Calculated properties

orthorhombic Zr3PdC (Cmcm, #63); r2SCAN; imaginary part of the interband dielectric function at 0.5 eV: 68; imaginary part of the interband dielectric function at 0.75 eV: 45; imaginary part of the interband dielectric function at 1 eV: 34; imaginary part of the interband dielectric function at 1.25 eV: 33; imaginary part of the interband dielectric function at 1.5 eV: 28; imaginary part of the interband dielectric function at 2 eV: 18
trigonal K3Mg2CdH9 (P-3m1, #164); HSE06; calculated band gap Eg: 2.08 eV
tetragonal Ag2AuGeS4 (I-42m, #121); r2SCAN; shear elastic modulus: 17.0 GPa; modulus of elasticity: 47.0 GPa; Poisson ratio (ν): 0.38; density: 5.74 g/cm³; bulk modulus −V(∂P/∂V): 66.9 GPa; universal anisotropy index A^U: 1.2
monoclinic Pd4AgSn (C2/m, #12); r2SCAN; K0: 155 GPa
tetragonal BaAu2Sn2 (P4/nmm, #129); r2SCAN; resistivity–mean free path product along the worst axis: 32.3 ×10⁻¹⁶ Ω m²
orthorhombic DyRhGe2 (Immm, #71); r2SCAN; absorption cross section per unit volume of a small sphere in water from 400 to 700 nm: 14 μm²/μm³; absorption cross section per unit volume of a small sphere in water from 700 to 1350 nm: 6.6 μm²/μm³
Pd5PtAs (P4/mmm); r2SCAN; real part of the dielectric function at 633 nm: -6.5; imaginary dielectric function ε2(633 nm): 19
orthorhombic SrRh2Al10 (Cmcm, #63); r2SCAN; atomic volume: 16.5 Å³ per atom